Within r2SCAN+rVV10, a Sb₇(PF₆)F₃₄(001) slab (P1̄) is found to have a surface energy of 0.13 J/m².

Within DFT (r2SCAN), the (110) surface of half-Heusler HfCoSb (F-43m) (no spin) is found to have a VBM depth below vacuum of 4.11 eV.

a Sc₅Sn₃(0001) slab (P6₃/mcm) was studied in DFT (r2SCAN), where its work function equals 2.92 eV.

Hf₃AlN (Cmcm) was studied in r2SCAN+rVV10, where its volume per atom equals 16.5 A^3/atom.

Within r2SCAN+U, alpha-silver metavanadate is found to have a total magnetic moment per atom of 0.00 μB per atom.

Within HSE06 with spin-orbit coupling where it matters, at 300 K, TaSbO4 (Pnna) is found to have a density of states effective mass for electrons mde with the HSE06 hybrid functional of 3.14 mₑ.

A Ge-for-Pd substitution in tetragonal palladium sulfide was studied in the study of a defect (r2SCAN, against HSE06's band edges), where its mid-gap defect formation energy in the most favourable chemical-potential limit equals -0.05 eV.

Within DFT (r2SCAN), Ti₃Rh₅ (Pbam) is found to have an RMS Fermi velocity vF,rms of 3.22 10⁵ m/s, an a-axis plasma frequency of 2.90 eV, a b-axis plasma energy ħω_p of 3.33 eV and a ħω_p,c of 3.01 eV.